AgGaSe2 [P-4m2, tetragonal]
functional: r2SCAN
lattice constant a: 3.955 Å
lattice constant c: 6.350 Å

CaLaN4 [C2, monoclinic]
functional: r2SCAN
lattice constant a: 6.508 Å
lattice constant b: 4.040 Å
lattice constant c: 6.527 Å

HfZrTi3N5 [I4mm, tetragonal], C atom occupying a N lattice site (next to 1 Hf, 4 Ti and 1 Zr), doped with 20% carbon
functional: r2SCAN
lattice constant a: 3.108 Å
lattice constant c: 22.17 Å
mean distance from the doped site to its 6 nearest neighbours: 2.215 Å
change in volume per atom: 1.323 %

Ti4RuNi3 [P4/mmm, tetragonal], Mo atom occupying a Ru lattice site, sublattice concentration 1/4
functional: r2SCAN
lattice constant a: 4.275 Å
lattice constant c: 5.995 Å
mean distance from the doped site to its 8 nearest neighbours: 2.624 Å
change in volume per atom: 0.458 %

chalcopyrite AgAlS2
functional: PBEsol
lattice constant a: 5.627 Å
lattice constant c: 10.45 Å
density: 3.996 g/cm³
mean distance to the nearest neighbour: 2.324 Å
mean distance from S to its 4 nearest neighbours: 2.386 Å
expt.: a = 5.707, c = 10.28 Å (chalcopyrite, 298 K), density 3.94 g/cm³ (chalcopyrite)

K2InBiBr6 [R3, rhombohedral], Ti atom occupying a Bi lattice site, sublattice concentration 1/4
functional: r2SCAN
lattice constant a: 8.017 Å
lattice constant c: 20.50 Å
mean distance from the doped site to its 6 nearest neighbours: 2.619 Å
change in volume per atom: -2.713 %

Y2Cu6Al [P-3m1, trigonal], Sc atom occupying an Y lattice site, sublattice concentration 1/6
functional: r2SCAN
lattice constant a: 5.386 Å
lattice constant c: 5.618 Å
mean distance from the doped site to its 18 nearest neighbours: 3.122 Å
change in volume per atom: -1.546 %

PtAgCu2 [R-3m], Co substituting for Pt, 25% Co
functional: r2SCAN
lattice constant a: 2.717 Å
lattice constant c: 51.83 Å
mean distance from the doped site to its 12 nearest neighbours: 2.620 Å
change in volume per atom: -1.652 %